At the r2SCAN meta-GGA level, Ru at the Σ5 (310)[001] symmetric tilt grain boundary in bcc Mo (substituting on the most compressed Mo site, one solute atom per 0.78 nm²) (remark: this method missed its lab check) shows a ΔE_seg (bulk Mo substitutional reference, negative = exothermic segregation) of -0.05 eV.